PBE run on hexagonal RuMnAs in P6̄2m finished: enthalpy of formation = -0.17 eV/atom
MS2 run on tetragonal NbP in I4₁md (remark: doubtful: it includes the strain energy of another functional's geometry) finished: enthalpy of formation = -1.03 eV/atom
MACE-MPA-0+D3(BJ) (machine-learned potential) run on rhombohedral AlInCdO₄ in R3m finished: enthalpy of formation = -2.09 eV/atom
PET-OMAD-S+D3(BJ) (machine-learned potential) run on rhombohedral GaS in R3̄m, ultrathin sheet, 1L finished: enthalpy of formation = -0.66 eV/atom